First-principles data

[PBEsol on r2SCAN+rVV10 geometries] short-circuited Mo(110)/Pca2_1-Hf0.5Zr0.5O2(001)/Mo(110) heterostructure, 8 cation planes thick, ordered alloy, bcc Mo strained to fit the film, abrupt single-domain model, polarization counted from cubic fluorite, polarized from bottom to top, with one O vacancy between cation planes 2 and 3 from the bottom, on a site that is fourfold in the bulk, one per 79 Å², neutral cell (remark: not checked against measurements): energy of vacancy formation (uncorrected, O2 reservoir at 0 K) = 5.95 eV